DFT results

We ran transition-state theory on PBE0-D3(BJ) on the gas-phase reaction BCl2(NEtMe) → BCl2(NHMe) + C2H4 (remark: not checked against measurements) and found that its log10 of the HPL rate constant k∞ in s⁻¹ at 200 °C is -23.5, its log10 of the HPL rate constant k∞ in s⁻¹ at 300 °C is -16.9 and its log10 of the HPL rate constant k∞ in s⁻¹ at 400 °C is -12.2.